Calculated properties

At the RPBE//r2SCAN+rVV10 level, the etch step (*Si)2(*SiCl)SiCl + H2O(g) → (*Si)2(*SiCl)Si(OH) + HCl(g) (H2O replacing Cl) on Cl-terminated Si(100)-(2×1) (one Cl per dimer atom) (1.18 nm² surface cell) (remark: not checked against measurements) shows a reactant adsorption energy (negative if bound) of 0.31 eV, a reaction energy ΔE_r (free reactants → free products) of 0.09 eV, a reaction energy before product desorption (relative to isolated reactants) of 0.86 eV and a desorption energy of the gas-phase product of -0.77 eV.